Calculated properties

SiO2(101) (α-cristobalite, 4.9 single silanols/nm²), band of the rock of CH3 bonded to Si (mixed with the antisymmetric Si-C stretch of CH3 bonded to Si; the 2nd highest in wavenumber of 3 such; 2 modes per cell) at the reacting site before the step O-SiMe3* + MgCp2 → O-Mg(C5H5)* + Si(C5H5)Me3 (earlier: SiMe3(NMe2) binds at O-H and loses NMe2 as HNMe2), cell area 1.6 nm² by PBEsol (remark: such values missed their lab check in r2SCAN+rVV10) -> ω_harm (intensity-weighted mean) 740 cm⁻¹